Computed values

According to r2SCAN, rhombohedral vanadium iron aluminum silicide VFe$_4$AlSi$_2$ (space group R$\bar{3}$m) has an electron effective mass for density of states calculations of 12 m0, a conduction-band effective DOS at room temperature of 1e+21 cm⁻³, an energy distance from the lowest conduction band to the next of 0.00 eV, a hole effective mass m$_h$* of 0.70 m0, a valence-band density-of-states effective mass of 1.2 m0 and a 300 K effective density of valence-band states N$_V$ of 3.2e+19 cm⁻³.